The reaction Al(C2H5)3* → Al vacancy + Al(C2H5)3(g) at a top Al atom (originally bonded to 6 F) on sixfold-coordinated site on the α-AlF3 (01-12) surface (1.92 nm^2 surface supercell) was studied in RPBE//r2SCAN+rVV10 (remark: not checked against measurements; a state may be metastable), where its energy to desorb the etch product equals 0.75 eV. The reaction La(CH3COO)3* → La vacancy + La(CH3COO)3(g) at a top La atom (originally bonded to 8 Cl) on LaCl3 (10-10) (1.96 nm^2 surface supercell) was studied in rev-vdW-DF2//r2SCAN+rVV10 (remark: not checked against measurements), where its energy to desorb the etch product equals 4.65 eV. The reaction Al(CH3COO)2* + F* → Al vacancy + AlF(CH3COO)2(g) at a top Al atom (originally bonded to 3 O and 3 F) on α-Al2O3(0001) slab with a fluorinated surface holding 15.3 F per nm² (1.37 nm^2 surface supercell) was studied in ωB97M-V//r2SCAN+rVV10 (remark: not checked against measurements), where its energy to desorb the etch product equals 3.06 eV. Within ωB97M-V//r2SCAN+rVV10, the reaction ZrI4* → Zr vacancy + ZrI4(g) at a top Zr atom (originally bonded to 6 F) on ZrF4 in amorphous form (1.39 nm^2 surface supercell) (remark: not checked against measurements; one site of one small amorphous model) is found to have an energy to desorb the etch product of 1.34 eV. The reaction Sc(CO)2* + 3 F* → Sc vacancy + ScF3(CO)2(g) at a top Sc atom (originally bonded to 6 F) on six-coordinated surface site of ScF3(100) (1.62 nm^2 surface supercell) was studied in RPBE//r2SCAN+rVV10 (remark: not checked against measurements; a state may be metastable; includes a rearrangement of the surface; the vacancy's form may be peculiar to r2SCAN+rVV10), where its energy to desorb the etch product equals 1.31 eV. Within HSE06-D3(BJ)//r2SCAN+rVV10, the reaction Pd(CF3COO)* + Cl* → Pd vacancy + PdCl(CF3COO)(g) at a top Pd atom (originally bonded to 4 Cl) on α-PdCl2(110) (1.55 nm^2 surface supercell) (remark: not checked against measurements) is found to have an energy to desorb the etch product of 4.94 eV. Within HSE06-D3(BJ)//r2SCAN+rVV10, the reaction Zr(SCH3)2* + 2 F* → Zr vacancy + ZrF2(SCH3)2(g) at a top Zr atom (originally bonded to 6 F; already out on the surface, 6.4 Å from its lattice site) on fluorinated m-ZrO2(-111) with 18.0 F/nm² (rebuilt surface structure, A_cell = 1.33 nm²) (remark: not checked against measurements; a state may be metastable; includes a rearrangement of the surface; the surface has many rebuilt forms, and lower ones may exist; the surface is metastable, as it has a lower form) is found to have an energy to desorb the etch product of 3.76 eV. Within HSE06-D3(BJ)//r2SCAN+rVV10, the reaction Sn(NMe3)* + 4 F* → Sn vacancy + SnF4(NMe3)(g) at a top Sn atom (originally bonded to 5 O and 1 F) on surface-fluorinated rutile-type SnO2(110) with an areal F density of 9.3 nm⁻² (1.29 nm^2 surface supercell) (remark: not checked against measurements; a state may be metastable; sensitive to the slab's thickness) is found to have an energy to desorb the etch product of 4.62 eV. Within rev-vdW-DF2//r2SCAN+rVV10, the reaction NiBr* + Cl* → NiClBr(g) at the added Ni atom (originally bonded to 4 Cl) on NiCl2(10-14) + 1 NiCl2 unit (1.44 nm^2 surface supercell) (remark: not checked against measurements; its electronic state is in doubt) is found to have an energy to desorb the etch product of 1.16 eV. The reaction Hf(CO)2* + 4 F* → HfF4(CO)2(g) at the added Hf atom (originally bonded to 6 F) on HfF4(100) + 1 HfF4 unit (1.52 nm^2 surface supercell) was studied in HSE06-D3(BJ)//r2SCAN+rVV10 (remark: not checked against measurements), where its energy to desorb the etch product equals 1.97 eV. Within r2SCAN+rVV10, the reaction HfH2* + 2 F* → Hf vacancy + HfH2F2(g) at a top Hf atom (originally bonded to 6 F) on HfOF2 in amorphous form (1.39 nm^2 surface supercell) (remark: not checked against measurements; one site of one small amorphous model) is found to have an energy to desorb the etch product of 3.08 eV. Within HSE06-D3(BJ)//r2SCAN+rVV10, the reaction In(CH3CN)* + 3 F* → In vacancy + InF3(CH3CN)(g) at a top In atom (originally bonded to 6 F) on InF3(01-12) (1.17 nm² cell) (remark: not checked against measurements) is found to have an energy to desorb the etch product of 4.56 eV. The reaction Cu(dmae)* + Cl* → Cu vacancy + CuCl(dmae)(g) (dmae = 2-dimethylaminoethoxide) at a top Cu atom (originally bonded to 4 Cl) on CuCl2 (001) (1.67 nm^2 surface supercell) was studied in HSE06-D3(BJ)//r2SCAN+rVV10 (remark: not checked against measurements; a lower magnetic state may exist; its electronic state is in doubt), where its energy to desorb the etch product equals 3.17 eV. The reaction Co(HCOO)2* → Co(HCOO)2(g) at the added Co atom (originally bonded to 4 Cl) on CoCl2(10-14) + 1 CoCl2 unit (1.49 nm^2 surface supercell) was studied in ωB97M-V//r2SCAN+rVV10 (remark: not checked against measurements), where its energy to desorb the etch product equals 2.10 eV. Within ωB97M-V//r2SCAN+rVV10, the reaction LaCl3(CO)* + 3 H* (on O) → La vacancy holding 3 H + LaCl3(CO)(g) at a top La atom (originally bonded to 6 O) on unfunctionalized hexagonal La2O3(0001) (1.20 nm^2 surface supercell) (remark: not checked against measurements; a state may be metastable) is found to have an energy to desorb the etch product of 5.19 eV. Within rev-vdW-DF2//r2SCAN+rVV10, the reaction Hf(NH2)* + 3 F* → Hf vacancy + HfF3(NH2)(g) at a top Hf atom (originally bonded to 6 F) on HfF4 (100) (1.52 nm^2 surface supercell) (remark: not checked against measurements) is found to have an energy to desorb the etch product of 3.13 eV. The reaction Ga(en)* + 3 F* → Ga vacancy + GaF3(en)(g) (en = ethylenediamine) at a top Ga atom (originally bonded to 5 F) on five-coordinate site of GaF3(01-12) (2.01 nm^2 surface supercell) was studied in rev-vdW-DF2//r2SCAN+rVV10 (remark: not checked against measurements), where its energy to desorb the etch product equals 4.96 eV. The reaction Cu(acac)* → Cu vacancy + Cu(acac)(g) at a top Cu atom (originally bonded to 3 Br) on CuBr(110) (1.78 nm² cell) was studied in rev-vdW-DF2//r2SCAN+rVV10 (remark: not checked against measurements; the whole slab distorted, so it may not be the real surface), where its energy to desorb the etch product equals 1.86 eV. The reaction Cu(dmpe)* + Cl* → Cu vacancy + CuCl(dmpe)(g) (dmpe = 1,2-bis(dimethylphosphino)ethane) at a top Cu atom (originally bonded to 3 Cl) on CuCl (110) (1.60 nm^2 surface supercell) was studied in HSE06-D3(BJ)//r2SCAN+rVV10 (remark: not checked against measurements; the whole slab distorted, so it may not be the real surface), where its energy to desorb the etch product equals 3.17 eV.